Computed values

scalar-relativistic LDA run on an isolated pair of neutral Kr and Tc atoms, lowest electronic state found, relative to the separate atoms (remark: not checked against measurements) finished: pair interaction energy at an interatomic distance of 1.3 Å = 51.04 eV, pair interaction energy at an interatomic distance of 1.4 Å = 33.46 eV, pair interaction energy at an interatomic distance of 1.5 Å = 21.83 eV, pair interaction energy at an interatomic distance of 1.6 Å = 14.18 eV, pair interaction energy at an interatomic distance of 1.8 Å = 5.848 eV, pair interaction energy at an interatomic distance of 2 Å = 2.238 eV
scalar-relativistic Hartree-Fock run on isolated neutral Ga–Nb diatomic system, lowest electronic state found, relative to the separated-atom limit (remark: not checked against measurements) finished: pair interaction energy at an interatomic distance of 0.3 Å = 8122.4 eV, pair interaction energy at an interatomic distance of 0.35 Å = 5481.5 eV, pair interaction energy at an interatomic distance of 0.4 Å = 3795.4 eV, pair interaction energy at an interatomic distance of 0.45 Å = 2710.4 eV, pair interaction energy at an interatomic distance of 0.5 Å = 2001.2 eV, pair interaction energy at an interatomic distance of 0.6 Å = 1078.2 eV